{"formula": "otherwise hydrogen-saturated 2×1 silicon (001) surface", "case": "band of the Ge-Si stretch of SiH3 bonded to Ge (one mode per cell) at the reacting site after the step SiH3CH3(g) → SiH3* + CH3* (at the two atoms of one dimer (bare Ge and bare Ge)), simulation cell of 2.4 nm²", "xc": "rev-vdW-DF2", "remark": "the product may have lower forms", "harmonic frequency [cm^-1]": 337}